Compound	Symmetry	System	Functional	Remark	Result
RuTi	Pm-3m	Be on Ti's site, rich limits set by the pure elements or spontaneous vacancies, ignoring other compounds	r2SCAN	not checked against measurements; may not be converged with the cell's size	solution energy of Be under Ru-rich conditions, relative to bulk Be -0.64 eV; solution energy of Be under Ti-rich conditions, relative to bulk Be 1.06 eV
β-Si3N4(10-10) with 4.5 NH2 and 4.5 NH per nm²	-	etch step (*N)3Si(NH2) + HCl(g) → (*N)2SiCl(NH2) + *NH (HCl breaking the Si-N back bond), 1.32 nm² cell	r2SCAN+rVV10	a proton is already shared or passed in the adsorbed state; the saddle covers only a later part of the step	ZPE correction to Ea (adsorbed state → TS) -0.03 eV
CoCl2 + SiH(CH3)3 → CoHCl + SiCl(CH3)3 (gas-phase ligand exchange)	-	-	transition-state theory with Eckart tunneling on PBE0-D3(BJ)//ωB97X-D3(BJ)	not checked against measurements	log₁₀ of the second-order rate constant (cm³ molecule⁻¹ s⁻¹) in the infinite-pressure limit at 100 °C -19.2; log₁₀ of the second-order rate constant (cm³ molecule⁻¹ s⁻¹) in the infinite-pressure limit at 200 °C -18.0; log₁₀ of the second-order rate constant (cm³ molecule⁻¹ s⁻¹) in the infinite-pressure limit at 300 °C -17.2; log₁₀ of the second-order rate constant (cm³ molecule⁻¹ s⁻¹) in the infinite-pressure limit at 400 °C -16.7
a-In-Zn-O (cation ratio In:Zn = 1:3)	-	O atom (bonded to 1 In and 3 Zn at 1.96 to 2.14 Å), undefected host, quenched structure no. 7	r2SCAN with semicore states	such values missed their lab check; a learned potential made the glass	nuclear quadrupole coupling constant C_Q of ¹⁷O 1.75 MHz
ordered Hf0.5Zr0.5O2	Pc	Al(Zr)-Ga(Hf) complex, polar orthorhombic phase, Hf and Zr in alternate (001) planes, charge -1, spin 1/2, about C1 symmetry, nucleus: O with 2 Zr at 2.01 to 2.24 Å and 1 Hf at 2.13 Å, 2.63 Å from the atom with the most spin	HSE06	this charge is never the stable one	¹⁷O isotropic hyperfine coupling constant -12.0 MHz; axial component of the ¹⁷O hyperfine tensor, (A∥ − A_iso)/2 -9.75 MHz; e²qQ/h for ¹⁷O 1.63 MHz; quadrupole asymmetry parameter 0.42; site spin magnetisation (Voronoi-cell integration) 0.054 electrons; spin-up minus spin-down s occupation in the atom's PAW sphere 0.002 electrons
the reaction Co(acac)2* → Co(CH3C(O)CHC(CH2)O)(acac)* + H* on Si-terminated CoSi2(111) precovered with 5.4 Cl per nm²	-	1.49 nm² cell, acac: acetylacetonate	harmonic transition-state theory on rev-vdW-DF2	this method missed its lab check on clean surfaces' barriers; may be too fast, as any rise to the separated fragments isn't counted	log10 kf(200 °C) in s⁻¹ 4.0; log10 kf(300 °C) in s⁻¹ 5.3; log10 kf(400 °C) in s⁻¹ 6.2; base-10 logarithm of the reaction probability per incident gas molecule at 300 °C, if not blocked by the layer 0.0
amorphous In-Zn oxide (In:Zn = 2:1)	-	In atom (bonded to 6 O; 2.97 Å from the defect) at interstitial H (charge -1; as H on metal; nearest metals In at 1.9 Å, In at 2.0 Å, Zn at 2.5 Å, Zn at 2.8 Å and In at 3.0 Å)	r2SCAN	not checked against measurements; a learned potential made the glass; usually not the lowest form at this charge; without the cell's charged background, about 0.2 eV higher per unit of positive charge; with the core hole its sign may differ	In 1s XPS binding energy shift (initial-state approximation) referenced to the mean of all In sites in the defect-free film -0.58 eV; initial-state In 1s core-level shift (CLS) from the same atom's binding energy in the pristine structure -0.23 eV
adsorbed Bi monomer at a type-B step (triangular microfacet) on Ag(111)	-	-	RPBE	the same calculation in r2SCAN+rVV10 missed its lab check on metal adatoms	adsorption energy at the step foot, relative to the free atom (negative = bound) -2.476 eV
pre-reaction complex of the gas-phase abstraction Sb(N(CH3)2)3 + O → Sb(CH3NCH2)(N(CH3)2)2 + OH	-	2S+1 = 3	r2SCAN-D4//ωB97X-D3(BJ)	not checked against measurements	298 K enthalpy referenced to the isolated reactants -211.2 kJ/mol
gaseous MgPh2	-	name: diphenylmagnesium	binary-encounter-Bethe (BEB) theory on G0W0 levels//ωB97X-D3(BJ)	not checked against measurements	σ_ion (total, electron impact, 70 eV) 32.2 Å²; σ_ion (total, electron impact, 100 eV) 30.7 Å²; σ_ion (total, electron impact, 200 eV) 23.8 Å²; σ_ion (total, electron impact, 500 eV) 13.7 Å²; σ_ion (total, electron impact, 1000 eV) 8.24 Å²
reaction Ni(CH2CHCH2)2(g) + 3 SiH3Cl(g) → NiSi2(s) + SiCl3CH2CHCH2(g) + CH3CHCH2(g) + 4 H2(g)	-	-	ωB97M(2) with measured sublimation enthalpies and rev-vdW-DF2's formation energy of the solid	the same calculation in ωB97M-V missed its lab check	298 K reaction enthalpy -2.14 eV
cubic Y2O3	Ia-3	Cl on O's site, charge 0, spin 1/2, about C1 symmetry, nucleus: O with 4 Y at 2.22 to 2.30 Å, 4.24 Å from the atom with the most spin	PBEsol on HSE06 geometries	-	¹⁷O isotropic hyperfine coupling constant -10.2 MHz; axial component of the ¹⁷O hyperfine tensor, (A∥ − A_iso)/2 -1.74 MHz; e²qQ/h for ¹⁷O -0.62 MHz; site spin magnetisation (Voronoi-cell integration) 0.039 electrons
monoclinic HfO2	P21/c	Br on O's site, on the 4e site with 3 Hf + 1 O neighbours at a mean 2.19 Å, in the growth that favours it most, with chemical potentials relative to the elements of -1.93 eV for Br and -5.57 eV for O	r2SCAN with HSE06 band edges	not checked against measurements	ΔEf(q = +2) with the Fermi energy at the VBM -1.27 eV
sigma-5 (310)[001] symmetric tilt grain boundary in fcc Cu with Re impurity	-	Cu substitutional site, 1.6 Å off the boundary plane, 1 solute/0.81 nm²	r2SCAN	this method missed its lab check	solute segregation energy, referenced to a substitutional site in bulk Cu (negative values favour segregation) -0.09 eV
reaction Ti(N(CH3)2)2Cl2* → Ti(N(CH3)2)Cl2* + N(CH3)2* on Al-terminated γ-TiAl(110) precovered with 3.7 N(CH3)2 per nm²	-	supercell area of 1.37 nm²	harmonic transition-state theory on RPBE//rev-vdW-DF2	the layer rearranges into a higher form than its reference, and a lower one may exist; may be too fast, as any rise to the separated fragments isn't counted; the reactant is unbound in this method, so this means little	log10 kf(200 °C) in s⁻¹ -47.5; log10 kf(300 °C) in s⁻¹ -38.0; log10 kf(400 °C) in s⁻¹ -31.2
Co atom inserted into amorphous La2Hf2O7	-	charge: 0, configurational average over supercells	DD-PBE0 on r2SCAN geometries	not checked against measurements; a learned potential made the glass	barrier to diffuse 10 Å from its lowest-energy site 1.55 eV
4H-carborundum	P63mc	boron dopant on a silicon site next to a vanadium dopant on a silicon site, 4H, Q = -1, total spin S = 1/2, one h and one k Si site, approximate C1 site symmetry	HSE06	-	spin population summed over all B atoms 0.01 electrons; spin population summed over all C atoms -0.09 electrons; spin population summed over all Si atoms 0.05 electrons; spin population summed over all V atoms 1.02 electrons
a-In–Ga–Zn–O with cation ratio In:Ga:Zn = 1:3:2	-	Ga atom (bonded to 4 O; 3.70 Å from the defect) at an O vacancy (charge +2; the missing O was bonded to 1 In, 1 Ga and 2 Zn; nearest metals Ga at 1.9 Å, Zn at 2.3 Å, Zn at 2.3 Å, In at 2.8 Å and Zn at 3.4 Å)	r2SCAN	such values missed their lab check; a learned potential made the glass	⁷¹Ga quadrupolar coupling constant C_Q 23.6 MHz; η (EFG) 0.36
In-P bond-breaking step in wet etching of InP (modeled by the In(OH)2(H2O)-PH2 cluster) by liquid water	-	hydrolytic cleavage in neat water with 4 additional explicit waters	PBE0-D3(BJ)/SMD//B3LYP-D4	this method missed its lab check; the change with temperature is unreliable; the metal has fewer neighbors than in many solids, so may react far more easily than its film; the metal may hold too few waters; ωB97M-V's barriers on metals are below measured ones	log10 of the per-bond transition state theory rate in s⁻¹ at 80 °C in pure H2O 0.8; log10 of the per-bond transition state theory rate in s⁻¹ at 160 °C in pure H2O 0.9
aqueous cleavage of the Si-C bond of SiF3-C≡CH (a cluster model of a low-k film, as made or after a plasma) by OH⁻	-	with 3 extra explicit water molecules and 1 M etchant, via an associative route	r2SCAN-D4/SMD//B3LYP-D4	this method missed its lab check; the change with temperature is unreliable	log10 of the Eyring rate constant per bond (s⁻¹) at 80 °C and 1 M etchant 1.1
PtAl2	Fm-3m	Re migration by the vacancy mechanism, on Al's site, paired with a vacancy of Al	RPBE on r2SCAN geometries	the same calculation in r2SCAN missed its lab check; a structure wasn't relaxed in its final electronic state	Q at fixed vacancy concentration 1.61 eV
ScAl	Pm-3m	chromium diffusion by exchange with a vacancy, replacing aluminum, with an aluminum-site vacancy as its partner	r2SCAN	-	QTAIM charge of Cr in the ground-state configuration -0.86 e; magnetic moment of the chromium atom in the minimum-energy configuration 3.47 μ_B; defect-induced volume change upon relaxation, lowest-energy state -1.8 Å3; nearest chromium-scandium separation in the lowest-energy state 2.91 Å; nearest chromium-aluminum separation in the lowest-energy state 3.32 Å
Langmuir–Hinshelwood step Al(CH3CH(CH2)CH3)* + H* -> Al* + CH3CH(CH3)CH3* over Al-terminated Ni2Al3(10-11)	-	-	rev-vdW-DF2	this method puts whole depositions too far uphill	ΔE of reaction with adsorbates at infinite separation 0.13 eV
amorphous In-Ga-Zn oxide (In:Ga:Zn = 1:2:1)	-	defect-free, quenched sample 5	r2SCAN ΔSCF	such values missed their lab check; a learned potential made the glass	shift in mean XPS binding energy difference (O 1s − In 3d), referenced to crystalline In2O3 0.31 eV; change in the mean core-level separation Eb(O 1s) − Eb(Ga 2p) compared with the β-Ga2O3 crystal -0.19 eV; shift in mean XPS binding energy difference (O 1s − Zn 2p), referenced to crystalline ZnO -0.27 eV